Computed values

According to r2SCAN, an H atom (of a hydroxyl; nearest O at 0.972 and 1.96 Å; its O has Ga at 1.87 Å (which has 4 O), Ga at 2.06 Å (5 O)) at interstitial H (charge +1; as a hydroxyl; nearest metals Ga at 2.4 Å, Ga at 2.5 Å, Ga at 2.6 Å, Ga at 2.8 Å and Ga at 3.1 Å) in amorphous In-Ga oxide (In:Ga = 1:5) (remark: such values missed their lab check, which had only other elements; a learned potential made the glass; includes a lasting rearrangement of the glass) has a quadrupole coupling C_Q of ²H of 0.267 MHz and a field-gradient asymmetry η of 0.07.
At the LAK on r2SCAN geometries level, an H atom (neighbours In at 1.78 Å (which has 4 O), In at 2.20 Å (4 O); nearest O at 2.59 and 2.85 Å) at an O vacancy holding one H (charge +1; as H on metal; the missing O was bonded to 3 In; nearest metals In at 2.1 Å, In at 2.3 Å, In at 2.4 Å, Zn at 3.1 Å and In at 3.8 Å) in amorphous In-Zn-O with In:Zn = 5:1 (remark: such values missed their lab check, which had only other elements; a learned potential made the glass) shows a quadrupole coupling C_Q of ²H of 0.061 MHz and a field-gradient asymmetry η of 0.18.